Ba₂TiS₄ (010) surface (space group Pnma), S-terminated, with Ba₂TiS₂ beneath; r2SCAN+rVV10; E − E_VBM of occupied surface states: 0.14 eV; scalar surface stress ½ Tr f (positive if tensile): 0.0 N/m